Calculated properties

Compound & Space group & Case & Method & Remark & Result \\
\hline
metallic rhodium & Fm$\bar{3}$m, no. 225 & cleavage fracture on (311) planes, cleaved between atomic layers spaced 1.15 Å apart & r2SCAN & r2SCAN probably overstates the clean faces' magnetism & rigid decohesion energy at an opening of 1.05 Å 2.878 J/m²; rigid decohesion energy at an opening of 1.4 Å 3.725 J/m²; rigid decohesion energy at an opening of 1.9 Å 4.555 J/m²; rigid decohesion energy at an opening of 2.6 Å 5.168 J/m²; rigid decohesion energy at an opening of 3.6 Å 5.475 J/m²; ideal work of separation (rigid, fully separated) 5.570 J/m² \\
titanium mononitride & Fm$\bar{3}$m, no. 225 & (100) cleavage through a layer of substitutional Mo on Ti sites, Mo coverage 2.79 nm⁻², i.e. 1 per 4 surface primitive cells, neutral supercell, 2.12 Å interplanar spacing at the cut, both fracture faces terminated by Ti and N & r2SCAN & - & rigid decohesion energy at an opening of 0.25 Å 0.497 J/m²; rigid decohesion energy at an opening of 0.37 Å 0.887 J/m²; rigid decohesion energy at an opening of 0.45 Å 1.153 J/m²; rigid decohesion energy at an opening of 0.65 Å 1.767 J/m²; rigid decohesion energy at an opening of 0.9 Å 2.356 J/m²; rigid decohesion energy at an opening of 1.4 Å 2.998 J/m² \\